We ran r2SCAN meta-GGA on AuCu5AgIn2 (Cm, no. 8) and found that its average bond length from Ag to its 12 closest atoms is 2.757 Å and its average bond length from Cu to its 12 closest atoms is 2.760 Å.

We ran DFT (PBEsol) on Mg2Au3AgHg3 (Cm, no. 8) and found that its average bond length from Ag to its 12 closest atoms is 2.940 Å and its average bond length from Hg to its 12 closest atoms is 2.971 Å.

When Ag3PtAlGa (Pm, no. 6) is calculated with r2SCAN meta-GGA, the average bond length from Ag to its 12 closest atoms is 2.898 Å and the average bond length from Pt to its 12 closest atoms is 2.814 Å.

We ran r2SCAN meta-GGA on Ag4Au5Cu (P2/m, no. 10) and found that its average bond length from Ag to its 12 closest atoms is 2.901 Å and its average bond length from Au to its 12 closest atoms is 2.883 Å.

When Rh4CuAg4 (Imm2, no. 44) is calculated with r2SCAN meta-GGA, the average bond length from Ag to its 12 closest atoms is 2.783 Å.

We ran r2SCAN meta-GGA on AuAg6In2 (C2/m, no. 12) and found that its average bond length from Ag to its 12 closest atoms is 2.955 Å.

When RhAg6Au2 (Immm, no. 71) is calculated with r2SCAN meta-GGA, the average bond length from Ag to its 12 closest atoms is 2.883 Å.

We ran r2SCAN meta-GGA on Ni4CuAg2 (Cmcm) and found that its average bond length from Ag to its 12 closest atoms is 2.686 Å.